the reaction CH3CHCH* → CH3CCH* + H* on Ru(10-15) by optB88-vdW//rev-vdW-DF2 (remark: not checked against measurements) → ΔE_rxn (species adsorbed separately) -0.69 eV
the reaction CH3C(O)CC(CH2)O* → CH3C(O)CC(CH)O* + H* on Mo(110) by optB88-vdW//rev-vdW-DF2 (remark: not checked against measurements) → ΔE_rxn (species adsorbed separately) -0.07 eV
a-SiO2 (4.1 OH/nm²), reaction OH* + triazole → C2H2N3* + H2O (triazole = 1,2,4-triazole), 1.45 nm² cell by ωB97M-V//r2SCAN+rVV10 (remark: not checked against measurements; one patch of a glass that a learned potential made; the slab has a lower form) → energy change of reaction from isolated reactants to adsorbed products -0.21 eV, reaction energy between isolated reactants and isolated products 0.46 eV, E(separated products) − E(separated reactants), with the surface annealed 0.25 eV, desorption energy E_des of the gas-phase product 0.67 eV
the reaction CH3C(O)CHC(CH2)O* → CH2C(O)CHC(CH2)O* + H* on Rh(211) by optB88-vdW//rev-vdW-DF2 (remark: not checked against measurements) → ΔE_rxn (species adsorbed separately) -0.19 eV
amorphous HfO2 with 6.7 OH per nm², reaction [C4H4N]* + Hf(NMe2)4 → NMe2* + [C4H4N]Hf(NMe2)3 (Hf(NMe2)4 = tetrakis(dimethylamido)hafnium) at a full inhibitor layer of pyrrole (bound by pyrrole + OH* → C4H4N* + H2O; 3.3 per nm²), less one molecule per cell,, 1.19 nm² cell by optB88-vdW//r2SCAN+rVV10 (remark: not checked against measurements; one patch of a glass that a learned potential made) → energy change of reaction from isolated reactants to adsorbed products -0.89 eV, reaction energy between isolated reactants and isolated products -0.02 eV
*CCF2 → *CCF + *F over Ir(111) by r2SCAN+rVV10//rev-vdW-DF2 (remark: not checked against measurements) → ΔE_rxn (species adsorbed separately) 0.74 eV